First-principles data

## CH2CHCHCH2O(a) → CH2CHCHCH2(a) + O(a) on the Ru(10-11) facet
optB88-vdW//rev-vdW-DF2 results
remark: the same calculation in rev-vdW-DF2 missed its lab check
reaction barrier measured from the adsorbed reactant: 0.74 eV

## La-substituted wurtzite AlN (16.7% of all cation sites) with substitution limited to every second c-plane cation layer, no external stress, supercell composition Al40La8N48, one polar domain
r2SCAN+rVV10 results
remark: this method missed its lab check
piezoelectric charge coefficient (d33): 5.0 pm/V
piezoelectric charge coefficient (d31): -2.5 pm/V
piezoelectric charge coefficient (d15): -9.1 pm/V
d33,f piezo coefficient of a clamped thin film (c-axis direction): 3.48 pm/V

## polar orthorhombic (Pca21) Hf0.5Zr0.5O2 with Y on 6.25% of the cation sites and compensating vacancies on 1.56% of the O sites, (111) film at 0% biaxial strain, one quasi-random Hf15Zr15Y2O63 cell, uniform polarization reversal with oxygen crossing the cation planes, through Pbcm
HSE06 on r2SCAN+rVV10 geometries results
calculated band-gap energy (at the transition state): 4.92 eV

## M-phase (P21/c) HfO2 (001) film with 6 layers of metal ions and vacuum on both sides, H2O adsorbed on both faces, 1 per 26 Å² on each
r2SCAN+rVV10 results
remark: this method missed its lab check
γ_surf (mean of both faces, relative to the crystal and free H2O at 0 K): 0.63 J/m^2
total-energy change on adsorption per H2O added to the pristine slab (negative if stabilizing): -2.316 eV